With HISS, we obtain for Au4AgZn2Al (R-3m) a DOS within ~0.4 eV of EF of 0.215 states/eV per atom.
With DFT (LDA), we obtain for a (110) slab of Zr2Al3 (roughly 9 Å in thickness, a {210} face of the cubic parent, outermost aluminum substituted with tin) a DOS within ~0.2 eV of EF of 0.780 states/eV per atom.